tetragonal Ge2 Pt2 Sm1 (space group P4/nmm, tetragonal)
functional: PBEsol+SOC
average DOS within approximately ±0.2 eV of the Fermi level: 2.032 states/eV per atom
largest local spin magnetic moment μ_spin: 5.342 μB
largest single-atom μ_orb (magnitude): 2.002 μB

rhombohedral Be1 S5 Zn4 (112̄0) (space group R3m, rhombohedral), 5.6 Å slab
functional: HISS
calculated band-gap energy: 3.97 eV